First-principles data

When interstitial Hf in Ca2Hf7O16 (R-3) (in the growth that favours it most) is calculated with r²SCAN with HSE06 band edges, the formation energy in the +4 charge state with the Fermi level at the valence band maximum is -11.10 eV, the formation energy in the +3 charge state with the Fermi level at the valence band maximum is -7.66 eV, the formation energy in the +2 charge state with the Fermi level at the valence band maximum is -3.74 eV and the formation energy in the +1 charge state with the Fermi level at the valence band maximum is 0.57 eV.
When lithium on the zinc site in rhombohedral ordered Cd0.2Zn0.8Se (No. 160) (Wyckoff position 3a (0, 0, 0.4)) is calculated with r²SCAN with HSE06 band edges, the acceptor level (0/−) above Ev is 0.12 eV and the acceptor level (0/−) below Ec is 1.79 eV.
We ran r2SCAN on the monoclinic CaGe(PO4)2 (001) surface (No. 12) (terminated by a half-occupied layer of Ca over O) and found that its surface energy γ is 0.88 J/m2.
When the (010) surface of Cu(OH)F (P21/c) (ending in CuF over OH) is calculated with r²SCAN+rVV10, the depth of empty surface states below the conduction band minimum is 0.35 eV and the scalar surface stress ½ Tr f (positive if tensile) is -0.2 N/m.
When the (101) surface of Tm6Ni2Ga (Immm) (ending in half a plane of Ga over TmNi) is calculated with r2SCAN, the scalar surface stress ½ Tr f (positive if tensile) is 0.4 N/m.
When the (10-2) surface of Cs2Fe(SO4)2·6H2O (P21/c) (ending in half a plane of H over half a plane of H and H) is calculated with r²SCAN+U, the surface energy γ is 0.21 J/m2.
We ran r²SCAN+rVV10 with HSE06 band edges on selenium on the bismuth site in orthorhombic Bi2Se2S (No. 62) (Wyckoff 4c, x = 0.34, y = 0.25, z = 0.96, in the chemical potential limit that most favors the defect) and found that its formation energy with the Fermi level at midgap is 0.83 eV.
We ran r2SCAN on a random alloy of Pd3Si0.25P0.75 (Pnma) and found that its mean nearest-neighbor Pd–Si bond distance is 2.43 angstrom and its mean nearest-neighbor Pd–P bond distance is 2.42 angstrom.
We ran r²SCAN+rVV10 on Zr2TiTe6 (C2/m) and found that its exfoliation energy normalised by in-plane area is 21.5 meV/Å², its exfoliation energy per atom is 96 meV/atom, its exfoliation energy relative to a lower-energy bulk stacking is 21.8 meV/Å², its Fermi-level DOS of the isolated layer is 0.32 per eV per atom and its monolayer work function is 4.98 eV.
When the oxygen self-interstitial in γ-Ca3(PO4)2 is calculated with DD-RSH-CAM, the donor level (+/0) above Ev is 2.50 eV, the donor level (+/0) below Ec is 7.05 eV, the transition level (0/2−) above Ev is 4.73 eV and the transition level (0/2−) below Ec is 4.81 eV.
When the hexagonal BaPd3Cu2 (10-11) surface (No. 191) (terminated by a half-occupied layer of Pd over Cu) is calculated with r2SCAN, the electron work function is 3.72 eV.
We ran r²SCAN+U on a learned potential's paths on diffusion of interstitial calcium in orthorhombic CaNi2Fe(PO4)3 (No. 74) (ion charge: 2, path: the easiest that leads in all three directions) and found that its Em (3D) is 2.72 eV.
We ran r²SCAN with HSE06 band edges on La on Sr's site in Sr2GaGeN (P21/m) (site 2e at 0.2 0.25 0.97, in the growth that favours it most) and found that its formation energy in the +1 charge state with the Fermi level at the valence band maximum is -0.23 eV and its formation energy in the 0 charge state with the Fermi level at the valence band maximum is 0.24 eV.
When thulium on the magnesium site in antiperovskite Mg3BiN is calculated with r²SCAN with HSE06 band edges (remark: 4f levels left out), the donor level (+/0) above Ev is 1.26 eV and the donor level (+/0) below Ec is 0.00 eV.
When a complex of carbon on the oxygen site and nitrogen on the oxygen site in m-HfO2 is calculated with r2SCAN (remark: a level of C_O–N_O may be missing), the metastable transition level (4+/3+) above Ev is 0.15 eV, the metastable donor level (+/0) above Ev is 2.99 eV, the metastable acceptor level (0/−) above Ev is 2.89 eV, the metastable double acceptor level (−/2−) above Ev is 3.13 eV and the metastable triple acceptor level (2−/3−) above Ev is 2.58 eV.
When the monoclinic NH4Sn(SO4)F (001) surface (No. 14) (terminated by HO (out of HO2) over O, NS (out of NHS), H (out of NHS), O, 2 H, F, O (out of HO2), Sn, Sn, HO2, F, O, 2 H, O, NHS, NHS, O, 2 H, O, F, HO2 and Sn) is calculated with r²SCAN+rVV10, the displacement of surface hydrogen atoms away from the middle of the slab is 0.04 angstrom and the displacement of surface oxygen atoms away from the middle of the slab is -0.21 angstrom.
We ran r²SCAN+rVV10 with HSE06 band edges on nitrogen on the tellurium site in monoclinic Sb2Te3 (No. 12) (Wyckoff position 4i (0.36, 0, 0.5), at the chemical potential limit that most favours the defect) (remark: further charges may be stable) and found that its formation energy in the +1 charge state with the Fermi level at the valence band maximum is 2.65 eV and its formation energy in the -1 charge state with the Fermi level at the valence band maximum is 2.67 eV.
When a complex of bismuth at a substitutional site and bismuth at a substitutional site in c-Si is calculated with r2SCAN, the ΔE relative to the closest pair (lowest found, q = +2, d = 3.85 Å) is -0.07 eV, the ΔE relative to the closest pair (lowest found, q = +2, d = 4.52 Å) is -0.17 eV and the ΔE relative to the closest pair (lowest found, q = +2, d = 5.45 Å) is -0.18 eV.
We ran r²SCAN with HSE06 band edges on chromium on the zinc site in monoclinic ordered ZnTe0.5S0.5 (No. 8) (at (0, 0, 0) on Wyckoff site 2a, growth optimized to form this defect) and found that its formation energy in the +2 charge state with the Fermi level at the valence band maximum is 1.09 eV, its formation energy in the +1 charge state with the Fermi level at the valence band maximum is 0.51 eV, its formation energy in the 0 charge state with the Fermi level at the valence band maximum is 0.82 eV and its formation energy in the -1 charge state with the Fermi level at the valence band maximum is 2.32 eV.
When an oxygen vacancy in orthorhombic SrTeO4 (No. 60) (8d site (0.21, 0.33, 0.13)) is calculated with HSE06 (remark: further charges may be stable), the double donor level (2+/+) above Ev is 1.54 eV, the double donor level (2+/+) below Ec is 2.78 eV, the donor level (+/0) above Ev is 1.67 eV and the donor level (+/0) below Ec is 2.65 eV.
We ran r2SCAN on the (11-26) surface of MgTiN2 (R-3m) (ending in N over MgTi, from the bulk band edges) and found that its E_vac − E_VBM is 4.63 eV.
We ran r²SCAN with HSE06 band edges on nitrogen on the oxygen site in monoclinic Pb2O3 (No. 14) (4e (0.06, 0.07, 0.36)) (remark: further charges may be stable) and found that its transition level (+/−) above Ev is 0.78 eV and its transition level (+/−) below Ec is 1.21 eV.
When diffusion of interstitial nickel in tetragonal LuNi4As2 (No. 136) (path: the easiest) is calculated with r²SCAN on a learned potential's paths, the migration barrier is 0.98 eV.
We ran HSE06 on the random-alloy phase of Ga0.25Sc0.75TaO4 (No. 13) and found that its separation between the VBM and the conduction-band edge close to wave vector (0.37, 0, −0.1) is 6.13 eV.